When substitutional hydrogen on the nitrogen site (H_{N}) in ε-Co3N (substitution level 1/6) is calculated with DFT (PBEsol), the DOS near EF (about ±0.4 eV) is 1.201 states/eV per atom, the spin polarisation in the vicinity of the Fermi level is -47.64 %, the total magnetization of the cell is 17.81 μ_B and the largest on-site spin moment is 1.341 μ_B.
We ran BEEF-vdW on Zr3RhPd2Al3(10-10) surface [P-62m, #189] (film 18.5 angstroms in thickness) (remark: doubtful: it includes the strain energy of another functional's geometry) and found that its E_surf is 1.91 J/m^2.